DFT results

hydroxyl-covered (0001) face of alpha-Al$_2$O$_3$ bearing 15.3 bridged OH groups per square nanometre, I atom (bonded to Zr; accepting 2 H bonds from O; one of 4 alike) of intact adsorbed ZrI4, coverage 0.73 per nm² by r2SCAN ΔSCF on r2SCAN+rVV10 geometries (remark: not checked against measurements) -> I 3d5/2 core-level shift with respect to Zr-bound I in gaseous ZrI$_4$ -3.36 eV, I 3d5/2 initial-state shift vs. Zr-bound I in ZrI$_4$(g) -2.54 eV, final-state relaxation contribution to the I 3d5/2 chemical shift from iodine bonded to zirconium in the free ZrI$_4$ molecule -0.82 eV